DFT results

Crystal  Symmetry  System  Theory  Result  observed
BePbSSe  Pmm2, No. 25  -  SCAN  calculated band gap 0.00 eV  -
MgSnCd2O4  Pmm2, No. 25  +1.6% biaxial strain in (001), no Poisson relaxation  PBE  calculated band gap 0.95 eV  -
Al2Ni2CoTi  Amm2, No. 38  at a pressure of 12 GPa  MS2  calculated band gap 0.00 eV  -
diamond-cubic Ge  Fd-3m, No. 227  -  PBE  ρ_calc 5.045 g/cm³; mean distance to the closest neighbouring atom 2.495 Å; cell length a 5.761 Å; ⟨dNN⟩ (Ge site, 4-fold coordination) 2.495 Å  density = 5.33 g/cm³ (cubic, 298 K), a = 5.657 Å (diamond cubic (cF8-C), secondary phase in Er-Li-Ge alloy, powder X-ray diffraction)
W3NbSe8  Imm2, No. 44  -1% (010) biaxial strain  PBE+D3(BJ)  cell length a 3.284 Å; cell length b 25.41 Å; cell parameter along the c axis 5.688 Å; ρ_calc 8.928 g/cm³; mean distance to the closest neighbouring atom 2.537 Å; minimum first-shell distance around Se 2.527 Å  -
SnZr2Hf2S10  P-3m1, No. 164  +0.75% (0001) biaxial strain  PBE+D3(BJ)  reciprocal of the direction-averaged inverse hole effective mass 0.674 mₑ; total energy per atom referenced to zero strain 1.080 meV atom⁻¹; half-trace of the in-plane stress tensor (compression negative) 1.208 GPa  -
Ti2AlCuO6  R3, No. 146  -  PBE  lowest Γ-point phonon frequency excluding acoustic modes (imaginary reported as negative) 71.76 cm^-1  -
L12 Fe3Pt  -  -  PBEsol  incompressibility 191 GPa  -